First-principles data

- BCo$_{3}$ (Cmcm): DFT-r2SCAN electronic density of states at the Fermi level N(E$_{F}$) 0.80 per eV per atom
- Ga$_{2}$Pt$_{4}$Y (P4$_{2}$/mnm): DFT-r2SCAN ΔE$_{f}$ -0.90 eV atom⁻¹
- NpPo (R-3m): r2SCAN+rVV10 electronic density of states at the Fermi level N(E$_{F}$) 0.92 per eV per atom
- CsNa$_{2}$O$_{4}$Sb (I$\bar{4}$2m): DFT-r2SCAN m$_{h}$* (ab plane) 1.7 m₀, m$_{h}$* (∥ c) 4.8 m₀